PBEsol run on Hg2ZnS2Se (Imm2) finished: ΔE_f = -0.36 eV atom⁻¹
TASK run on TiHfSrBaO6 (Pmm2) finished: average electron effective mass = 0.78 m₀
r2SCAN+rVV10 run on GeSn3Zn2O6 (P4mm) finished: ρ = 5.549 g/cm^3, mean nearest-neighbor separation = 2.090 Å, a = 3.817 Å, c-axis lattice parameter = 13.47 Å, mean distance d_avg of the 4 nearest atoms from the Ge site = 2.122 Å
GW (G₀W₀@PBEsol) run on sodium hexafluoroindate (Fm-3m) finished: calculated band gap E_g = 8.70 eV
PBE run on ordered Hf0.75Ti0.25N (P2_1/m), -2.4% biaxial strain in the (100) plane finished: N(E) within ~0.4 eV of E_F = 0.314 states/eV per atom
rev-vdW-DF2 run on ReMoS4 (P-6m2) finished: N(E) within ~0.2 eV of E_F = 0.566 states/eV per atom, spin polarization near the Fermi level = 11.59 %, max. atomic spin moment m_s = 0.325 Bohr magnetons
PBE run on RuCu2Al (P4/mmm) finished: mean atomic volume = 13.0 Å³/atom
LDA run on Cr3VSi4 (R3), +0.8% biaxial strain in the (0001) plane finished: calculated band gap E_g = 0.00 eV
HSE06@PBE run on β-tin(II) fluoride, +1% uniaxial strain along [100] finished: calculated smallest valence-to-conduction band gap at the same k-point = 4.864 eV
PET-MAD-S 1.6 (machine-learned potential) run on Ga2In4N3As3 (Cm) finished: mean atomic volume = 19.5 Å³/atom
PBE run on ordered Si0.125Ge0.875 (Amm2), +2.4% shear strain between [100] and [010] finished: elastic strain energy = 1.402 meV atom⁻¹, τ = 0.823 GPa
PBE run on Co2Fe5 (Fmmm), +1.2% biaxial strain in the (001) plane finished: calculated band gap E_g = 0.00 eV